{"formula": "Ga4Al4Zr32CN24", "sg": "#187", "case": "spin polarization neglected", "xc": "r2SCAN meta-GGA", "volume [Å³/atom]": 14.0}